Simulation summary

## AgCuHgGeS4 (space group I-4)
DFT (r2SCAN) results
remark: doubtful: the gap is so narrow that the bands may be inverted
electron effective mass m*: 0.07 m₀

## Rh7Au (space group Fm-3m), -1.2% uniaxial strain along [110]
DFT (r2SCAN) results
atomic volume: 14.1 Å³ per atom

## Al4Ni3Ru (space group P4/mmm)
AM05 results
atomic volume: 12.1 Å³ per atom

## Al3AgNiPtZr3 (space group P-62c)
hybrid DFT (HSE06) results
calculated band gap E_g: 0.00 eV